Computed values

cubic CaGeO3 perovskite (Pm-3m) by HSE => theoretical band gap 2.81 eV
NbMoN (P4/nmm), (001) plane strained biaxially by -1% by HSE => theoretical band gap 0.00 eV